At the r²SCAN level, the (0001) face of Mn4FeGe3 (No. 162) shows a surface energy per unit area of 1.27 J/m2.
According to r²SCAN, the (0 1 5) face of MoPt2-type VPt2 has a surface energy per unit area of 2.20 J/m2.
At the r²SCAN level, the (001) surface of Fe3In (Pmmn) shows a surface energy per unit area of 1.27 J/m2.
At the r²SCAN level, the (0 0 1) face of beta-thorium silicate shows a surface energy per unit area of 0.90 J/m2.
According to r²SCAN, the (2 1 1) face of lanthanum hafnate pyrochlore has a surface energy per unit area of 1.85 J/m2.
At the r²SCAN level, the (1 1 2) face of GdCuAs2 (No. 129) shows a surface energy per unit area of 0.98 J/m2.
According to r2SCAN+rVV10, the (20-21) face of CaIn2P2 (No. 194) (remark: may be polar) has a surface energy per unit area of 0.98 J/m2.
At the r²SCAN level, the (1 1 0) face of L21 Co2FeSi shows a surface energy per unit area of 2.32 J/m2.
At the r²SCAN level, the (1 1 2) face of NaNi4Cd8 (No. 139) (ISPIN = 1) shows a surface energy per unit area of 0.97 J/m2.
According to r²SCAN, the (3 1 0) face of Fe13Ge3 (No. 221) has a surface energy per unit area of 2.02 J/m2.
According to r²SCAN, the (10-10) surface of Cu2Al3 (P-3m1) has a surface energy per unit area of 1.20 J/m2.
At the r²SCAN level, the (1 3 0) face of LuFe4Ge2 (No. 58) shows a surface energy per unit area of 1.76 J/m2.